First-principles data

Crystal, Symmetry, Theory, Result
SrSi23, "Pm-3n, no. 223", r2SCAN, mean Sr Bader volume 17.3 Å^3; mean Si Bader volume 21.8 Å^3
C9H6CoN6O2, "C2/m, no. 12", r²SCAN+rVV10, mean Co Bader volume 9.0 Å^3; mean C Bader volume 9.5 Å^3; mean O Bader volume 15.7 Å^3; mean N Bader volume 13.3 Å^3; mean H Bader volume 5.9 Å^3